r2SCAN ΔSCF on HSE06 geometries run on a-Hf0.5Zr0.5O2 on a-SiO2, Zr atom (bonded to 5 O at 1.94 to 2.16 Å; 2.0 Å from the defect's centre; 1.3 Å into the amorphous Hf0.5Zr0.5O2 from the interface) at an O vacancy (charge +2; 0.3 Å into the amorphous Hf0.5Zr0.5O2 from the interface) in a stack (remark: atoms' shifts narrowly missed their lab check; one small model of the interface; includes a wider rearrangement of the stack; atoms move off their sites) finished: core-level Zr 3d binding-energy shift (relative to the same atom without the defect) = 1.02 eV
PBEsol ΔSCF on r2SCAN+rVV10 geometries run on clean α-Al2O3(0001) surface, C atom (in C2H6ClSi; bonded to 3 H and Si; C-Si 1.88 Å) of reacted SiMe2Cl2 (split into C2H6ClSi (on O) and Cl (on Al)), coverage 0.73 × 10¹⁴ cm⁻² (remark: not checked against measurements; other products may be lower) finished: core-level C 1s binding-energy shift (relative to C bonded to 3 H and Si in gaseous SiMe2Cl2) = -1.00 eV
r2SCAN+rVV10 run on amorphous HfSiO4, reaction Si-O + H2S → Si-SH + H-O of one molecule with one Si-O bond, at one 1.65 Å bond picked as typical, with the attacked Si bonded to 4 O, and the leaving O to 1 Si and 2 Hf at angles of 95° and 127° to the bond (remark: this method missed its lab check on reaction energies; a learned potential made the glass; other bonds change too; the search is unsure in glasses with a metal; the molecule splits at another bond first) finished: free energy of reaction (each gas at 1 bar, 25 °C) = 2.40 eV, free energy of reaction (each gas at 1 bar, 400 °C) = 3.06 eV, free energy of reaction (each gas at 1 bar, 900 °C) = 3.90 eV
r2SCAN run on amorphous Ga-Zn-O with Ga:Zn = 5:1, Ga atom (bonded to 4 O at 1.80 to 1.89 Å) (the higher in coupling of 2 such), no defects, quench #4 (remark: such values missed their lab check; a learned potential made the glass) finished: quadrupole coupling C_Q of ⁷¹Ga = 17.0 MHz, field-gradient asymmetry η = 0.40
HSE06 run on rhombohedral perovskite LaAlO3, lanthanum-site strontium paired with hydrogen in an interstitial position (Sr_La–H_i), lowest-energy structure taken separately for each charge (remark: rough, as the host's stress is far from linear; the pair may not be bound; not checked against measurements) finished: relaxation volume (charge -2, Fermi level at the valence band top) = 7.1 Å³, relaxation volume (charge -2, Fermi level at the conduction band bottom) = 10.1 Å³, slope of the formation energy with tensile biaxial strain in the (001) plane (charge -2, Fermi level at the valence band top) = -43 meV/%, slope of the formation energy with tensile strain under uniaxial stress along [100] (charge -2, Fermi level at the valence band top, minimum over orientations) = -155 meV/%, slope of the formation energy with tensile strain under uniaxial stress along [100] (charge -2, Fermi level at the valence band top, maximum over orientations) = 80 meV/%
LAK on r2SCAN geometries run on amorphous Ga-Zn oxide (Ga:Zn = 1:5), Zn atom (neighbours O at 1.87, 1.91, 1.95 and 2.31 Å; nearest metal Zn at 2.59 Å; 4.52 Å from the defect) at an O vacancy holding one H (charge 0; as H on metal; the missing O was bonded to 5 Zn; nearest metals Zn at 2.0 Å, Zn at 2.2 Å, Zn at 2.2 Å, Zn at 2.4 Å and Zn at 2.5 Å) (remark: not checked against measurements; a learned potential made the glass; it may ionize in a larger cell; the isotropic part lacks core polarization; this form is never the stable one in HSE06) finished: isotropic ⁶⁷Zn hyperfine coupling = 19.6 MHz, principal ⁶⁷Zn hyperfine value (smallest in size) = 18.7 MHz, principal ⁶⁷Zn hyperfine value (middle in size) = 19.3 MHz, principal ⁶⁷Zn hyperfine value (largest in size) = 20.8 MHz
HSE06 run on wurtzite AlN [P6_3mc, No. 186], aluminum-site technetium (TcAl), overall spin moment 2 μB when the defect charge is +2, 1 μB when it is +1 (remark: such values missed their lab check) finished: emission width at 0 K (electron capture at charge +2) = 0.48 eV, emission width at 0 K (hole capture at charge +1) = 0.48 eV
r2SCAN run on B at the Rh(111)/α-quartz SiO2(0001) coincidence interface with O-terminated SiO2, one solute atom per 0.81 nm², with SiO2 strained -1.5% and -1.5% to fit a 13:4 surface-cell match at 13.9° rotation (remark: not checked against measurements; an idealized interface, with no sites tried inside the SiO2; a lower, rearranged form isn't counted; the host has moments that may be an artifact; the fracture surfaces are metastable; the bare oxygen-rich face may have a lower form) finished: free-surface segregation energy from an interstitial site in bulk Rh (negative if bound) (solute on the Rh fracture surface) = -1.54 eV
CCSD(T)//ωB97X-D3(BJ) run on reaction of Pt(CH2CHCH2)2 with HI to form Pt(CH2CHCH2)I and CH3CHCH2 in the gas phase (remark: the same calculation in ωB97M-V missed its lab check on transition metals' reaction enthalpies) finished: reaction enthalpy at 298 K = -55.0 kJ/mol
rev-vdW-DF2//r2SCAN+rVV10 run on O/Rh(111) with 4.0 O atoms nm⁻² adsorbed on the originally clean surface, removal of one surface atom as Rh(g), in-plane supercell area: 0.75 nm2 (remark: not checked against measurements; an upper bound; r2SCAN+rVV10's magnetism here may be an artefact) finished: removal energy (at the easiest site found, with any ligands taken from the surface) = 7.61 eV
transition-state theory on RPBE//r2SCAN+rVV10 run on clean Au(111), reaction SiH2Cl2 → SiH2Cl* + Cl* (dissociative adsorption), 1.16 nm² simulation cell (remark: r2SCAN+rVV10 missed its lab check on barriers; a lower path may exist) finished: log10 of the rate of crossing the barrier in s⁻¹ (from the gas at 1 Torr, per free site, 100 °C) = -25.3, log10 of the rate of crossing the barrier in s⁻¹ (from the gas at 1 Torr, per free site, 200 °C) = -19.7, log10 of the rate of crossing the barrier in s⁻¹ (from the gas at 1 Torr, per free site, 300 °C) = -16.0, log10 of the rate of crossing the barrier in s⁻¹ (from the gas at 1 Torr, per free site, 400 °C) = -13.4
r2SCAN run on Ge solute at the (10-12)[1-210] symmetrical tilt grain boundary in hcp Ru, Ru substitutional site, 3.4 Å off the boundary plane, 1 solute/0.69 nm² (remark: this method missed its lab check) finished: segregation energy from a substitutional site in bulk Ru (negative if bound) = -0.08 eV
ωB97X-D3(BJ) run on transition state of the gas-phase ligand exchange Mo(CH2CHCH2)Cp(CO)2 + SiH(CH3)3 → MoHCp(CO)2 + Si(CH2CHCH2)(CH3)3, reaction path with 2S+1 = 1 finished: magnitude of the imaginary frequency = 166 cm-1, Mo-Si distance (additional bond between the two reactants) = 2.85 Å, Mo-Si Mayer bond order (additional bond between the two reactants) = 0.34, total Hirshfeld charge on the first reactant's atoms = 0.10 e
RPBE run on W5Si3 [I4/mcm, No. 140], N at a vacancy of W near W on Si's site, replacing one 8h Si atom (remark: not checked against measurements; may not be converged with the cell's size) finished: formation energy relative to that of off-center N on Si's site, at the 8h Si site = -0.84 eV
ωB97M-V/SMD//B3LYP-D4 run on Si-Si bond cleavage in the anion SiF3-SiH2BH3⁻ by OH⁻ in aqueous solution (B-doped Si cluster model), associative pathway, 3 additional explicit waters, etchant concentration 1 mol/L (remark: this method missed its lab check; continuum solvation is poor at so high a charge) finished: electronic energy of the reactant complex relative to the separated reactants = -23.8 kJ/mol, electronic energy of the intermediate relative to the separated reactants (adduct) = -110.6 kJ/mol, electronic energy of the second transition state relative to the separated reactants (Si-Si breaks and H transfer) = 31.1 kJ/mol, electronic energy of the product complex relative to the separated reactants = -227.2 kJ/mol
ωB97M-V//ωB97X-D3(BJ) run on the reactant complex of the gas-phase protolysis Ti(CH3O)I3 + CH3OH → Ti(CH3O)2I2 + HI, singlet (remark: not checked against measurements) finished: enthalpy at 298 K relative to the separated reactants = -61.2 kJ/mol
binary-encounter-Bethe (BEB) theory on G0W0 levels//ωB97X-D3(BJ) run on gaseous Hf(EtCp)(NMe2)2, name: bis(dimethylamido)(ethylcyclopentadienyl)hafnium (remark: not checked against measurements) finished: total electron-impact ionization cross section at 50 eV = 40.3 Å², total electron-impact ionization cross section at 70 eV = 42.0 Å², total electron-impact ionization cross section at 100 eV = 40.3 Å², total electron-impact ionization cross section at 200 eV = 31.5 Å², total electron-impact ionization cross section at 500 eV = 18.3 Å², total electron-impact ionization cross section at 1000 eV = 11.0 Å²
HISS run on c-In2O3, indium-site mercury (HgIn), In site with 6 O ligands, mean bond length 2.19 Å, net spin moment 0 μB when the charge is +1 and 1 μB when it is 0 (remark: a lower electronic state was found; the host also self-traps holes; such values missed their lab check) finished: vertical emission energy if radiative (hole capture at charge 0) = 0.22 eV, vertical photoionization energy (hole release from charge +1) = 2.45 eV
rev-vdW-DF2 run on α-cristobalite SiO2(101) with 4.9 single silanols per nm², band of the Hf-O stretch of OH bonded to Hf and Zr (one mode per cell) at the reacting site after the step Zr-O-H* + HfCl4 → Zr-O-HfCl3* + HCl (earlier: ZrCl4 binds at O-H and loses Cl as HCl, then H2O replaces the grafted group's Cl with OH, releasing HCl (three times)), 1.6 nm² cell (remark: the product may have lower forms) finished: mean length of the stretching bonds = 2.181 Å
r2SCAN on r2SCAN+rVV10 geometries run on bare θ-TaN(0001), ending in Ta, surface Ta atom (bonded to 3 N, and to 2 O and C of the adsorbate; 0.1 Å above the adsorbate-free surface's top heavy atom) beside reacted HCOOH (split into CH2O (on Ta) and O (on Ta)), coverage 1.12 × 10¹⁴ cm⁻² (remark: the surface is metastable, as it has a lower form; other products may be lower) finished: Bader charge of Ta (ground state) = 1.42 e, Bader charge of Ta (with the core hole, counting its charge) = 0.87 e
RPBE//r2SCAN+rVV10 run on Si0.5Ge0.5(100)-(2×1), with one F on each dimer atom, etch step F2(g) → F (on a further Ge and a further Si) + F (on the site's own Si), with the surface's Ge-Si parted (the first reaction of F2 near the Si-Ge dimer bond of (*Ge)2(*GeF)SiF), near the site: one Ge atom starts bonded to F at 1.74, Si at 2.40, Si at 2.41, Si at 2.46 Å, 1.22 nm² cell (remark: not checked against measurements; one random arrangement of the alloy) finished: adsorption energy before reaction (negative if bound) = 0.20 eV, reaction energy (from the separated reactants to the product) = -6.00 eV
HSE06 run on Al_Si near the Si3N4/Al0.25Ga0.75N polar-face interfaces, 2.6 Å into amorphous Si3N4 from interface 1 (metal-polar Al0.25Ga0.75N(0001)/Si3N4), site bonded to 4 N (remark: one site in one model; a metastable level; the glass itself may hold the carrier; the defect moves or rebonds away from this site; this method missed its lab check) finished: transition level above valence band of Al0.25Ga0.75N (0/-1) = 0.95 eV, transition level below conduction band of Al0.25Ga0.75N (0/-1) = 2.77 eV, transition level above valence band of amorphous Si3N4 (0/-1) = 0.32 eV, transition level below conduction band of amorphous Si3N4 (0/-1) = 4.12 eV
r2SCAN run on an extra Sc atom in organosilicate glass (SiCOH) with one methyl group to each Si, charge +2, mean over cells' lowest sites (remark: the glass is a bond-switching model) finished: Bader charge of Sc = 1.66 e, net spin moment = 1 μB
PBEsol ΔSCF on r2SCAN+rVV10 geometries run on hydroxylated w-ZnO(10-10), 3.0 OH_t + 3.0 OH_b + 3.0 H2O per nm², O atom (in C4H10AlO; bonded to C and Al; accepting an H bond from O) of the adsorbed product of the step O-H* + AlMe2(OiPr) → O-AlMe(OiPr)* + CH4, coverage 0.75 × 10¹⁴ cm⁻² (remark: its lab check passed, but had no case like this; the product may have lower forms) finished: core-level O 1s binding energy (from the vacuum level of the adsorbate-free surface, calibrated to one measured line) = 535.87 eV, core-level O 1s binding-energy shift (relative to the substrate's own line) = 0.82 eV
r2SCAN on HSE06 geometries run on monoclinic ZrO2 [P2_1/c, No. 14], zirconium-site rhodium (RhZr), charge 0, spin 1/2, about C1 symmetry, nucleus: Zr with 7 O at 2.07 to 2.27 Å, 3.61 Å from the atom with the most spin (remark: hardly checked against measurements for such a metal; the isotropic part lacks core polarization; in a test radical the isotropic part was over 25% off the all-electron value) finished: axial ⁹¹Zr hyperfine coupling b (A∥ = a + 2b) = -1.10 MHz
r2SCAN+rVV10//rev-vdW-DF2 run on AlH3(N(CH3)3) adsorbed on Al/Sc-terminated Al3Sc(111) precovered with 3.0 (Cp) per nm², periodic surface cell of 2.03 square nanometres (remark: the same calculation in rev-vdW-DF2 missed its lab check on clean surfaces; the surface itself rearranges; may include a further rebuilding of the surface) finished: adsorption energy (negative if bound) = -1.27 eV
r2SCAN+rVV10 run on GaN(10-10) surface without adsorbates, reaction PH3(g) → PH2* + H* (dissociative adsorption; PH2 goes to the Ga atom and H to the N atom) at two bonded surface atoms (bare Ga and bare N), 1.32 nm² simulation cell finished: Bader charge of the reacting Ga atom at the transition state = 1.54 e, Bader charge of the reacting N atom at the transition state = -1.58 e, Bader charge of the reacting P atom at the transition state = 0.96 e, Bader charge of the reacting H atom at the transition state = 0.11 e
RPBE//r2SCAN+rVV10 run on clean ZrN(100) surface after uptake of 7.2 H atoms/nm², reaction H(g) → H(surface), in-plane supercell area: 0.84 nm2 (remark: not checked against measurements; a rebuilt layer, which a real surface needn't reach) finished: mean reaction energy (from zero up to this coverage) = -2.15 eV
RPBE//r2SCAN+rVV10 run on CaO (100) surface, no adsorbates, reaction CaCl2* + TMEDA(g) → CaCl2(TMEDA)* (TMEDA = tetramethylethylenediamine) at a top Ca atom (originally bonded to 5 O), in-plane supercell area: 1.37 nm2 (remark: not checked against measurements; a state may be metastable) finished: reaction energy of the ligand's uptake = 0.38 eV
binary-encounter-Bethe (BEB) theory on Hartree-Fock orbitals with an ωB97M-V threshold run on gaseous W(C2Me2)(CO)5, name: (2-butyne)pentacarbonyltungsten (remark: not checked against measurements) finished: peak total electron-impact ionization cross section = 27.2 Å², electron energy at the peak of the ionization cross section = 84 eV
r2SCAN+rVV10 run on amorphous As2Se3, reaction As-Se + HF → As-F + H-Se of one molecule with one As-Se bond, at one 2.43 Å bond picked for a low product, with the attacked As bonded to 3 Se, and the leaving Se to 2 As at an angle of 88° to the bond, with the molecule beside it, before it reacts (remark: a learned potential made the glass) finished: distance from the attacked As to the leaving Se = 2.43 Å, distance from the attacked As to the molecule's F = 3.23 Å, distance from the molecule's F to the transferred H = 0.96 Å, distance from the leaving Se to the transferred H = 5.92 Å
PBEsol on r2SCAN+rVV10 geometries run on a shorted capacitor of polar (Pca21) ZrO2 (001) between Ti-ended TiN(111) electrodes, 8 cation planes thick, rock-salt TiN strained to fit the film, abrupt single-domain model, polarization counted from cubic fluorite, with 1 O removed for each outermost cation at its top interface, polarized away from the top interface (remark: not checked against measurements; a band edge is near the Fermi level in r2SCAN+rVV10, so carriers may spill into the film; electrons in the film probably pin an interface's barrier; a band edge is near the Fermi level in r2SCAN+rVV10, so carriers may spill into the film in the reference capacitor; electrons in the film probably pin an interface's barrier in the reference capacitor) finished: shift of the top interface's electron barrier from the stoichiometric interface's = 0.23 eV